crystal & case & method & remark & ¹⁷O a_iso [MHz] & smallest-magnitude ¹⁷O A-tensor principal component [MHz] & principal ¹⁷O HFCC (middle in magnitude) [MHz] & largest-magnitude ¹⁷O A-tensor principal component [MHz] \\
\hline
InGaZnO4 quenched into the amorphous state at 3 K ps⁻¹ & O atom (neighbours Zn at 1.87 Å (which has 3 O), Ga at 1.94 Å (5 O), In at 2.16 Å (6 O), In at 2.56 Å (5 O); 2.57 Å from the defect) at an O vacancy (charge +1; the missing O was bonded to 2 In and 1 Zn; nearest metals Zn at 1.9 Å, In at 2.0 Å, In at 2.0 Å, Ga at 3.3 Å and Zn at 3.6 Å) & r2SCAN & not checked against measurements; a learned potential made the glass; this form is never the stable one in HSE06 & -48.6 & -39.5 & -39.9 & -66.4 \\